First-principles data

According to r2SCAN+rVV10, PbClBr in P3m1 has a lattice parameter along the a axis of 4.372 Å, a unit-cell edge length c of 5.959 Å, a ρ_calc of 5.431 g cm⁻³, an average nearest-neighbor distance ⟨dNN⟩ of 2.954 Å and an average nearest-neighbor distance around Br (CN = 3) of 3.040 Å.
According to vdW-DF-cx, Nb3Mo3N4 in P4mm has a density of states within about 0.2 eV of the Fermi energy of 0.389 states/eV per atom.
At the r2SCAN+D3(BJ)-ATM level, TiVMo2O6 in R3 (+1.2% biaxial strain in the (0001) plane) (remark: doubtful) shows an average volume per atom of 11 Å3/atom.
According to DFT-r2SCAN, Fe2MnCo5Al4 in I4/mmm has a computed band-gap energy of 0.0 eV.
At the DFT-PBEsol level, AgZnPO4 in I-4 (remark: doubtful) shows a harmonic mean of the directional hole effective masses of 3.980 m0.
According to LC-ωPBE, ZrS3 in P21/m (+0.75% uniaxial strain along [100]) has a computed band-gap energy of 6.9 eV. In experiments on unstrained ZrS3 (monoclinic, P21/m), the optical gap is 2.17 eV (single crystal, optical transmission).
At the mBEEF level, thortveitite (Sc2Si2O7) (-1.5% biaxial strain in the (100) plane) shows a ΔE vs. the undeformed cell of 4.717 meV per atom and a ⟨σ∥⟩ (tension positive) of -4.173 GPa.
According to DFT (LDA), WSi2C3 in P3m1 has a density of states within about 0.2 eV of the Fermi energy of 0.261 states/eV per atom.
At the DFT-r2SCAN level, PdAuCu in I4mm (on the lattice of PdAuAg) shows a computed band-gap energy of 0.0 eV.
According to DFT-PBEsol, NbTiC2 in Pmmn (on the lattice of ZrTiC2) has a computed band-gap energy of 0.0 eV.
At the r2SCAN+D4 level, KMg4Sb3 in R-3m shows an E_f of -0.6 eV atom⁻¹.
According to BLYP, ScNiCu in Cmcm (remark: doubtful: it includes the strain energy of another functional's geometry) has an E_f of -0.4 eV atom⁻¹.
According to PET-OMat-S (machine-learned potential), Mg2CdSc6In3 in C2/m has a Debye temperature from elastic constants of 292.9 K.
At the HISS level, LiCaYF6 in P3 shows an average volume per atom of 11 Å3/atom.
According to DFT-r2SCAN, Li2SiSe3 in Cc (remark: without LO-TO splitting) has a highest optical phonon frequency at Γ of 480 cm^-1.
According to DFT-r2SCAN, CdBe4SSe4 in I-4m2 has a frequency of the lowest Γ-point optical mode (negative values denote imaginary frequencies) of 49.89 cm^-1.
At the BEEF-vdW level, SrNiZnGa in R3m (on the lattice of SrAgZnGa) shows a density of states within about 0.2 eV of the Fermi energy of 0.664 states/eV per atom and an average band velocity magnitude at EF of 4.084 10⁵ m/s.
According to MACE-MPA-0 (machine-learned potential), Mo2Ru4CuAl in R-3m has an average volume per atom of 14 Å3/atom.
According to DFT-PBEsol, TaVSn2 in I4mm has a density of states within about 0.2 eV of the Fermi energy of 0.848 states/eV per atom, an average band velocity magnitude at EF of 3.145 10⁵ m/s, a Voigt–Reuss–Hill shear modulus of 47.60 GPa, a modulus of elasticity (Hill average) of 125.0 GPa, a C11 of 158.9 GPa and a C12 of 90.11 GPa.
According to HSE12s, SnCoGe in F-43m (remark: doubtful) has an average band velocity magnitude at EF of 8.419 10⁵ m/s.
At the r2SCAN+rVV10 level, SbPTeSe2 in Cm shows an E_f of -0.1 eV atom⁻¹.
According to DFT-HSE06, Ta2ZrTiSi2 in C2/m has a computed band-gap energy of 0.0 eV.
At the PET-MAD-S 1.6 (machine-learned potential) level, Nb5W in C2/m shows a Voigt–Reuss–Hill shear modulus of 22.51 GPa, a modulus of elasticity (Hill average) of 63.58 GPa, a ν (Hill average) of 0.412, a vL (polycrystal) of 3.874 km s⁻¹, a vt (polycrystal) of 1.495 km s⁻¹ and a Debye temperature from elastic constants of 193.2 K.
At the r2SCAN+rVV10 level, BaSr2ZnSi2O8 in P-3m1 shows a computed band-gap energy of 5.3 eV.
At the SCAN+rVV10 level, AgNi2Sn in P4/mmm shows an E_f of 0.0 eV atom⁻¹.
At the DFT (LDA) level, Sr4CdCuP2As2 in Pm shows a density of states within about 0.2 eV of the Fermi energy of 0.424 states/eV per atom.
According to DFT-r2SCAN, LiMgInO3 in Imm2 has a computed minimum vertical band gap of 3.589 eV.
At the MACE-MPA-0 (machine-learned potential) level, MgZn4S2Se3 in R3m shows a C44 of 21.06 GPa, a ν (Hill average) of 0.313, a vL (polycrystal) of 4.662 km s⁻¹, a vt (polycrystal) of 2.433 km s⁻¹ and a Debye temperature from elastic constants of 285.2 K.
According to DFT-r2SCAN, InAl4P3As2 in I-4m2 (remark: without LO-TO splitting) has a highest optical phonon frequency at Γ of 451 cm^-1.
According to DFT-HSE06, GdSH in P63/mmc (remark: without LO-TO splitting) has a highest optical phonon frequency at Γ of 1188 cm^-1.
According to TM, Sc3AlO6 in R-3 has a harmonic mean of the directional hole effective masses of 2.017 m0.
At the DFT-r2SCAN level, RbSc2Cl7 in Cmmm (+1.5% biaxial strain in the (001) plane) shows a frequency of the lowest Γ-point optical mode (negative values denote imaginary frequencies) of 42.36 cm^-1, a mean clamped-ion dielectric constant of 3.413 and a directionally averaged long-wavelength refractive index of 1.847.